Relaxed structures from a DFT study of dicobalt hexacarbonyl tert-butylacetylene adsorbed on Si(100)-(2×1), with one NH2 and one H on each dimer, and every NH2 on the same side of the row

They can include metastable forms and reference structures, such as a clean host or a free molecule. Learned potentials proposed many of the starting structures, and made any amorphous part.

A slab (C12Co2H66N8O6Si112), relaxed in r2SCAN+rVV10 with the first 64 atoms held:
206
Lattice="15.3747 0 0 0 15.3747 0 0 0 35" pbc="T T F"
H 1.139 0 5.006
H 2.704 0 5.006
H 4.983 0 5.006
H 6.548 0 5.006
H 8.827 0 5.006
H 10.392 0 5.006
H 12.671 0 5.006
H 14.235 0 5.006
H 1.137 3.844 5
H 2.707 3.844 5
H 4.98 3.844 5
H 6.551 3.844 5
H 8.824 3.844 5
H 10.395 3.844 5
H 12.668 3.844 5
H 14.238 3.844 5
H 1.139 7.687 5.006
H 2.704 7.687 5.006
H 4.983 7.687 5.006
H 6.548 7.687 5.006
H 8.827 7.687 5.006
H 10.392 7.687 5.006
H 12.671 7.687 5.006
H 14.235 7.687 5.006
H 1.137 11.531 5
H 2.707 11.531 5
H 4.98 11.531 5
H 6.551 11.531 5
H 8.824 11.531 5
H 10.395 11.531 5
H 12.668 11.531 5
H 14.238 11.531 5
Si 0 0 5.928
Si 3.844 0 5.928
Si 7.687 0 5.928
Si 11.531 0 5.928
Si 0 3.844 5.928
Si 3.844 3.844 5.928
Si 7.687 3.844 5.928
Si 11.531 3.844 5.928
Si 0 7.687 5.928
Si 3.844 7.687 5.928
Si 7.687 7.687 5.928
Si 11.531 7.687 5.928
Si 0 11.531 5.928
Si 3.844 11.531 5.928
Si 7.687 11.531 5.928
Si 11.531 11.531 5.928
Si 0 1.922 7.287
Si 3.844 1.922 7.287
Si 7.687 1.922 7.287
Si 11.531 1.922 7.287
Si 0 5.766 7.287
Si 3.844 5.766 7.287
Si 7.687 5.766 7.287
Si 11.531 5.766 7.287
Si 0 9.609 7.287
Si 3.844 9.609 7.287
Si 7.687 9.609 7.287
Si 11.531 9.609 7.287
Si 0 13.453 7.287
Si 3.844 13.453 7.287
Si 7.687 13.453 7.287
Si 11.531 13.453 7.287
Si 1.923 1.955 8.645
Si 5.766 1.955 8.646
Si 9.609 1.954 8.645
Si 13.453 1.954 8.645
Si 1.923 5.735 8.645
Si 5.764 5.732 8.644
Si 9.61 5.732 8.643
Si 13.453 5.734 8.644
Si 1.923 9.642 8.645
Si 5.765 9.642 8.645
Si 9.609 9.642 8.643
Si 13.453 9.642 8.644
Si 1.923 13.42 8.644
Si 5.764 13.424 8.644
Si 9.61 13.424 8.643
Si 13.453 13.422 8.644
Si 1.926 -0.001 9.919
Si 5.768 0.002 9.923
Si 9.612 0.001 9.924
Si 13.453 0 9.922
Si 1.925 7.688 9.923
Si 5.759 7.686 9.918
Si 9.611 7.686 9.917
Si 13.455 7.688 9.921
Si 1.923 3.845 10.084
Si 5.766 3.845 10.086
Si 9.61 3.843 10.086
Si 13.45 3.844 10.085
Si 1.923 11.53 10.084
Si 5.76 11.534 10.081
Si 9.609 11.534 10.079
Si 13.455 11.533 10.082
Si 0.003 7.684 11.24
Si 3.844 7.686 11.248
Si 7.684 7.676 11.226
Si 11.532 7.683 11.236
Si 0.004 15.366 11.234
Si 3.846 15.371 11.241
Si 7.691 15.371 11.242
Si 11.533 15.373 11.245
Si -0.001 3.833 11.48
Si 3.845 3.836 11.486
Si 7.689 3.835 11.486
Si 11.53 3.832 11.489
Si 0.002 11.52 11.482
Si 3.842 11.522 11.488
Si 7.683 11.531 11.472
Si 11.531 11.527 11.477
Si 0.025 1.807 12.722
Si 3.866 1.811 12.734
Si 7.713 1.811 12.736
Si 11.557 1.81 12.745
Si 0 5.861 12.723
Si 3.844 5.863 12.732
Si 7.686 5.866 12.726
Si 11.529 5.865 12.727
Si 0.022 9.497 12.734
Si 3.857 9.501 12.746
Si 7.692 9.5 12.699
Si 11.55 9.504 12.721
Si 0.003 13.548 12.724
Si 11.528 13.549 12.727
Si 3.844 13.552 12.729
Si 7.688 13.551 12.729
Si 1.917 6.474 13.945
Si 5.766 6.486 13.945
Si 9.607 6.507 13.932
Si 13.452 6.488 13.932
Si 9.618 8.934 13.94
Si 1.92 14.172 13.942
Si 5.765 14.171 13.943
Si 9.607 14.17 13.944
Si 13.454 14.159 13.937
Si 1.95 1.214 13.973
Si 5.799 1.213 13.975
Si 9.642 1.216 13.986
Si 13.497 1.197 13.972
Si 1.945 8.888 13.991
Si 5.801 8.902 13.973
Si 13.478 8.906 13.97
H 1.917 5.932 15.342
H 13.46 5.948 15.328
H 5.776 5.952 15.346
H 9.613 5.971 15.331
H 1.92 13.634 15.34
H 5.766 13.633 15.342
H 9.609 13.626 15.34
H 13.457 13.625 15.337
N 13.669 1.74 15.619
N 2.068 1.788 15.614
N 5.934 1.785 15.618
N 9.766 1.784 15.621
N 2.075 9.42 15.643
N 5.976 9.47 15.615
N 13.616 9.477 15.604
N 9.703 9.578 15.56
H 10.066 10.518 15.647
H 13.865 2.727 15.733
H 2.337 2.757 15.729
H 6.178 2.762 15.728
H 13.98 10.409 15.75
H 6.186 10.456 15.718
H 10.209 2.677 15.788
H 2.266 10.401 15.796
H 8.858 9.499 16.116
H 12.911 1.497 16.246
H 1.268 1.596 16.205
H 5.156 1.569 16.229
H 8.96 1.672 16.222
H 5.216 9.235 16.243
H 12.848 9.306 16.241
H 1.339 9.121 16.273
H 11.193 7.794 16.51
O 11.99 3.987 17.039
H 8.312 7.394 17.143
H 9.287 5.068 17.387
C 11.312 7.555 17.556
C 12.172 4.925 17.673
O 15.142 7.025 17.704
C 14.087 6.772 18.061
C 8.188 7.458 18.226
C 9.088 5.14 18.458
H 7.182 7.113 18.473
H 8.267 8.505 18.525
O 9.893 10.842 18.548
H 8.068 4.795 18.639
Co 12.43 6.373 18.605
C 10.596 7.1 18.597
O 14.228 10.045 18.746
C 10.594 9.967 18.779
C 13.234 9.492 18.867
H 9.773 4.478 18.99
C 9.228 6.589 18.95
Co 11.686 8.646 19.128
C 12.559 5.724 20.26
C 8.984 6.633 20.458
H 8.015 6.186 20.691
H 8.98 7.66 20.824
C 11.587 8.536 20.907
H 9.753 6.078 20.999
O 12.613 5.306 21.322
O 11.534 8.466 22.045

A slab (C12Co2H66N8O6Si112), relaxed in r2SCAN+rVV10 with the first 64 atoms held:
206
Lattice="15.3747 0 0 0 15.3747 0 0 0 35" pbc="T T F"
H 1.139 0 5.006
H 2.704 0 5.006
H 4.983 0 5.006
H 6.548 0 5.006
H 8.827 0 5.006
H 10.392 0 5.006
H 12.671 0 5.006
H 14.235 0 5.006
H 1.137 3.844 5
H 2.707 3.844 5
H 4.98 3.844 5
H 6.551 3.844 5
H 8.824 3.844 5
H 10.395 3.844 5
H 12.668 3.844 5
H 14.238 3.844 5
H 1.139 7.687 5.006
H 2.704 7.687 5.006
H 4.983 7.687 5.006
H 6.548 7.687 5.006
H 8.827 7.687 5.006
H 10.392 7.687 5.006
H 12.671 7.687 5.006
H 14.235 7.687 5.006
H 1.137 11.531 5
H 2.707 11.531 5
H 4.98 11.531 5
H 6.551 11.531 5
H 8.824 11.531 5
H 10.395 11.531 5
H 12.668 11.531 5
H 14.238 11.531 5
Si 0 0 5.928
Si 3.844 0 5.928
Si 7.687 0 5.928
Si 11.531 0 5.928
Si 0 3.844 5.928
Si 3.844 3.844 5.928
Si 7.687 3.844 5.928
Si 11.531 3.844 5.928
Si 0 7.687 5.928
Si 3.844 7.687 5.928
Si 7.687 7.687 5.928
Si 11.531 7.687 5.928
Si 0 11.531 5.928
Si 3.844 11.531 5.928
Si 7.687 11.531 5.928
Si 11.531 11.531 5.928
Si 0 1.922 7.287
Si 3.844 1.922 7.287
Si 7.687 1.922 7.287
Si 11.531 1.922 7.287
Si 0 5.766 7.287
Si 3.844 5.766 7.287
Si 7.687 5.766 7.287
Si 11.531 5.766 7.287
Si 0 9.609 7.287
Si 3.844 9.609 7.287
Si 7.687 9.609 7.287
Si 11.531 9.609 7.287
Si 0 13.453 7.287
Si 3.844 13.453 7.287
Si 7.687 13.453 7.287
Si 11.531 13.453 7.287
Si 1.923 1.956 8.645
Si 5.766 1.957 8.645
Si 9.609 1.954 8.645
Si 13.452 1.956 8.643
Si 1.922 5.735 8.645
Si 5.765 5.734 8.645
Si 9.609 5.733 8.643
Si 13.453 5.735 8.643
Si 1.922 9.641 8.645
Si 5.766 9.641 8.645
Si 9.609 9.642 8.645
Si 13.453 9.64 8.644
Si 1.923 13.421 8.644
Si 5.765 13.423 8.646
Si 9.61 13.421 8.643
Si 13.452 13.419 8.642
Si 1.929 0.001 9.919
Si 5.767 0.004 9.922
Si 9.612 -0.001 9.921
Si 13.45 -0.001 9.914
Si 1.92 7.688 9.924
Si 5.765 7.687 9.922
Si 9.605 7.686 9.919
Si 13.455 7.687 9.922
Si 1.925 3.846 10.084
Si 5.763 3.845 10.087
Si 9.608 3.844 10.083
Si 13.451 3.846 10.082
Si 1.922 11.531 10.082
Si 5.766 11.532 10.082
Si 9.607 11.533 10.083
Si 13.452 11.53 10.08
Si 3.848 0.004 11.247
Si 0 7.685 11.247
Si 3.843 7.682 11.239
Si 7.686 7.684 11.242
Si 11.528 7.678 11.232
Si -0.001 15.365 11.222
Si 7.691 15.369 11.238
Si 11.534 15.372 11.242
Si -0.001 3.841 11.477
Si 3.843 3.835 11.492
Si 7.687 3.838 11.483
Si 11.53 3.835 11.483
Si 3.845 11.521 11.48
Si 7.686 11.523 11.485
Si 11.53 11.523 11.478
Si 15.372 11.514 11.479
Si 0.018 1.807 12.705
Si 7.711 1.811 12.723
Si 11.554 1.812 12.737
Si 0 5.862 12.731
Si 3.842 5.866 12.731
Si 7.684 5.865 12.731
Si 11.528 5.863 12.725
Si 0.018 9.5 12.745
Si 3.863 9.498 12.728
Si 7.705 9.5 12.735
Si 11.546 9.495 12.717
Si 0.001 13.546 12.709
Si 3.852 13.55 12.721
Si 11.529 13.549 12.727
Si 7.687 13.551 12.729
Si 3.865 1.814 12.752
Si 1.919 6.484 13.946
Si 5.762 6.488 13.946
Si 9.607 6.484 13.942
Si 13.448 6.482 13.939
Si 1.922 14.172 13.911
Si 5.765 14.172 13.947
Si 9.608 14.172 13.943
Si 13.459 14.17 13.927
Si 1.93 1.223 13.967
Si 5.81 1.213 13.982
Si 9.639 1.214 13.976
Si 13.495 1.21 13.965
Si 1.957 8.9 13.979
Si 5.79 8.905 13.978
Si 9.64 8.901 13.971
Si 13.467 8.898 13.967
H 1.921 5.948 15.344
H 5.763 5.949 15.344
H 9.611 5.949 15.341
H 13.444 5.948 15.34
H 1.916 13.605 15.294
H 5.765 13.634 15.346
H 9.612 13.634 15.342
H 13.472 13.633 15.327
N 1.952 1.814 15.6
N 6.001 1.781 15.614
N 9.773 1.779 15.617
N 13.664 1.767 15.616
N 2.111 9.461 15.62
N 5.906 9.483 15.618
N 9.786 9.474 15.613
N 13.543 9.469 15.613
H 10.058 2.741 15.744
H 6.257 2.753 15.733
H 13.869 2.754 15.719
H 13.804 10.44 15.731
H 6.142 10.462 15.729
H 10.016 10.454 15.717
H 2.481 2.65 15.806
H 2.434 10.411 15.757
H 1.067 1.836 16.091
H 12.895 1.535 16.234
H 8.987 1.581 16.225
H 1.332 9.279 16.24
H 5.116 9.272 16.216
H 9.008 9.256 16.225
H 12.715 9.285 16.17
H 5.299 1.534 16.298
H 0.448 14.862 16.596
H 0.1 11.802 16.79
O 3.554 12.256 17.218
H 13.308 13.088 17.513
C 0.599 14.628 17.638
C 0.131 11.417 17.813
C 2.99 13.063 17.804
H 14.919 10.497 17.858
O 3.995 1.145 18.129
H 1.165 11.168 18.056
C 3.268 0.289 18.344
C 13.454 12.67 18.511
H 12.923 11.717 18.569
C 0.3 13.737 18.594
O 12.762 0.805 18.68
O 1.219 2.873 18.726
Co 2.178 14.306 18.726
C 14.945 12.445 18.807
C 13.851 0.553 18.924
C 0.809 1.832 18.962
H 13.009 13.349 19.239
Co 0.154 0.204 19.27
C 15.111 11.922 20.232
H 14.558 10.989 20.354
C 2.614 13.808 20.381
H 0.786 11.725 20.457
H 14.732 12.64 20.961
C 0.106 15.351 21.039
O 2.891 13.492 21.443
O 0.069 15.202 22.171

A slab (H56N8Si112), relaxed in r2SCAN+rVV10 with the first 64 atoms held:
176
Lattice="15.3747 0 0 0 15.3747 0 0 0 28" pbc="T T F"
H 1.139 0 5.006
H 2.704 0 5.006
H 4.983 0 5.006
H 6.548 0 5.006
H 8.827 0 5.006
H 10.392 0 5.006
H 12.671 0 5.006
H 14.235 0 5.006
H 1.137 3.844 5
H 2.707 3.844 5
H 4.98 3.844 5
H 6.551 3.844 5
H 8.824 3.844 5
H 10.395 3.844 5
H 12.668 3.844 5
H 14.238 3.844 5
H 1.139 7.687 5.006
H 2.704 7.687 5.006
H 4.983 7.687 5.006
H 6.548 7.687 5.006
H 8.827 7.687 5.006
H 10.392 7.687 5.006
H 12.671 7.687 5.006
H 14.235 7.687 5.006
H 1.137 11.531 5
H 2.707 11.531 5
H 4.98 11.531 5
H 6.551 11.531 5
H 8.824 11.531 5
H 10.395 11.531 5
H 12.668 11.531 5
H 14.238 11.531 5
Si 0 0 5.928
Si 3.844 0 5.928
Si 7.687 0 5.928
Si 11.531 0 5.928
Si 0 3.844 5.928
Si 3.844 3.844 5.928
Si 7.687 3.844 5.928
Si 11.531 3.844 5.928
Si 0 7.687 5.928
Si 3.844 7.687 5.928
Si 7.687 7.687 5.928
Si 11.531 7.687 5.928
Si 0 11.531 5.928
Si 3.844 11.531 5.928
Si 7.687 11.531 5.928
Si 11.531 11.531 5.928
Si 0 1.922 7.287
Si 3.844 1.922 7.287
Si 7.687 1.922 7.287
Si 11.531 1.922 7.287
Si 0 5.766 7.287
Si 3.844 5.766 7.287
Si 7.687 5.766 7.287
Si 11.531 5.766 7.287
Si 0 9.609 7.287
Si 3.844 9.609 7.287
Si 7.687 9.609 7.287
Si 11.531 9.609 7.287
Si 0 13.453 7.287
Si 3.844 13.453 7.287
Si 7.687 13.453 7.287
Si 11.531 13.453 7.287
Si 1.922 1.955 8.644
Si 5.765 1.955 8.644
Si 9.61 1.955 8.645
Si 13.452 1.956 8.646
Si 1.922 5.734 8.643
Si 5.765 5.735 8.643
Si 9.61 5.734 8.644
Si 13.452 5.734 8.644
Si 1.923 9.642 8.644
Si 5.765 9.641 8.645
Si 9.609 9.641 8.645
Si 13.453 9.642 8.644
Si 1.923 13.421 8.643
Si 5.764 13.419 8.642
Si 9.611 13.421 8.645
Si 13.451 13.424 8.645
Si 1.924 0 9.919
Si 9.615 0.001 9.922
Si 13.448 0.003 9.925
Si 1.923 7.688 9.921
Si 5.767 7.687 9.922
Si 9.61 7.687 9.921
Si 13.453 7.688 9.921
Si 5.762 15.372 9.916
Si 1.922 3.845 10.083
Si 5.765 3.846 10.081
Si 9.614 3.845 10.085
Si 13.45 3.846 10.084
Si 1.923 11.532 10.083
Si 5.765 11.531 10.083
Si 9.608 11.531 10.083
Si 13.453 11.532 10.082
Si 0.001 7.683 11.239
Si 3.845 7.684 11.239
Si 7.689 7.681 11.241
Si 11.532 7.682 11.239
Si 0.001 15.369 11.233
Si 3.844 15.372 11.241
Si 7.686 15.357 11.227
Si 11.531 0.004 11.255
Si -0.002 3.839 11.479
Si 3.844 3.837 11.483
Si 7.688 3.844 11.476
Si 11.533 3.836 11.493
Si 0.001 11.521 11.48
Si 3.844 11.524 11.484
Si 7.685 11.52 11.482
Si 11.532 11.522 11.48
Si 0.017 1.812 12.72
Si 3.861 1.814 12.734
Si 7.692 1.807 12.696
Si -0.001 5.864 12.728
Si 3.844 5.865 12.727
Si 7.691 5.864 12.733
Si 11.529 5.866 12.732
Si 0.021 9.498 12.73
Si 3.866 9.499 12.731
Si 7.709 9.497 12.731
Si 11.552 9.499 12.728
Si 0.007 13.549 12.722
Si 7.691 13.547 12.727
Si 11.525 13.546 12.727
Si 3.844 13.553 12.73
Si 11.545 1.819 12.76
Si 1.921 6.484 13.94
Si 5.765 6.483 13.942
Si 13.451 6.486 13.941
Si 1.921 14.177 13.942
Si 5.769 14.172 13.941
Si 9.608 14.186 13.935
Si 13.455 14.157 13.931
Si 1.943 1.221 13.97
Si 5.8 1.214 13.966
Si 9.595 1.246 13.959
Si 13.492 1.194 13.975
Si 9.609 6.484 13.951
Si 1.953 8.9 13.972
Si 5.797 8.9 13.973
Si 9.641 8.899 13.972
Si 13.482 8.902 13.971
H 1.922 5.949 15.34
H 5.761 5.947 15.341
H 13.456 5.951 15.341
H 1.917 13.638 15.34
H 5.769 13.641 15.342
H 9.606 13.647 15.335
H 13.459 13.634 15.338
H 9.611 5.957 15.35
N 9.488 2.012 15.509
N 13.675 1.703 15.636
N 2.051 1.808 15.607
N 5.976 1.801 15.603
N 2.084 9.468 15.616
N 5.927 9.468 15.616
N 9.776 9.474 15.613
N 13.61 9.472 15.614
H 2.362 2.765 15.715
H 6.147 2.796 15.691
H 2.342 10.44 15.731
H 6.191 10.438 15.733
H 13.87 10.444 15.728
H 10.011 10.453 15.721
H 13.709 2.697 15.822
H 8.628 1.877 16.026
H 10.286 2.011 16.127
H 5.24 1.541 16.248
H 1.223 1.667 16.174
H 1.296 9.263 16.219
H 5.138 9.267 16.219
H 8.998 9.255 16.223
H 12.816 9.273 16.212
H 13.111 1.244 16.337
